Computed values

RbPbI2Br (Pmmm) (P = 1.5 GPa, initial space group P21/m) was studied in PET-OMat-S (machine-learned potential), where its relative enthalpy ΔH vs. the Pmmm polymorph equals 0.000 meV per atom.